DFT results

transition-state theory on optB88-vdW//r²SCAN+rVV10 gives the reaction [C2F3O2]* + MoO2Cl2 → Cl* + [C2F3O2]MoO2Cl* at a full inhibitor layer of CF3COOH (bound by CF3COOH + OH* → C2O2F3* + H2O; 3.6 per nm²) on amorphous Al<sub>2</sub>O<sub>3</sub> film surface with an areal OH density of 7.2/nm² (supercell area 1.11 nm², p<sub>gas</sub> = 10 Pa) (remark: not checked against measurements; one patch of a glass that a learned potential made; the slab has a lower form; with estimated vibrations) a log10 of the rate constant of the reaction from the adsorbed state in s⁻¹ (400 °C) of 2.5.

HSE06-D3(BJ)//r²SCAN+rVV10 predicts that the etch step (*O)3SiF + HCl(g) → (*O)2SiClF + *OH (HCl breaking the Si-O back bond) on α-cristobalite SiO<sub>2</sub>(101) with a surface fluorine density of 4.9 nm⁻² (1.63 nm² surface cell) (remark: not checked against measurements) has an adsorption energy before reaction (negative if bound) of -0.20 eV, a reaction energy (from the separated reactants to the product) of 0.78 eV and a reaction energy (from the separated reactants to the product, at the best site found) of 0.19 eV.

DFT-PBEsol gives InP [F-43m, cubic] (isotropic in-plane tensile strain, (110) orientation, out-of-plane lattice spacing optimized) (remark: not checked against measurements) an ideal biaxial strength (first peak of the true stress) of 11.6 GPa and an engineering biaxial strain at the peak stress of 18 %.

DFT (LDA) predicts that vacancy-compensated Sc-doped Pca2₁ ZrO<sub>2</sub>, Sc on 6.25% of cation sites and vacancies on 1.56% of O sites (biaxially strained (+2%) (001) film, single Zr<sub>30</sub>Sc<sub>2</sub>O<sub>63</sub> SQS, coherent polarization reversal through the tetragonal structure) (remark: not checked against measurements; the tetragonal structure is no minimum here, so the path may pass by others) has an energy of the reversed state relative to the start, with the dopants left in place of 4.2 meV per formula unit and a spontaneous polarization (half the charge switched along c) of 46.7 μC/cm².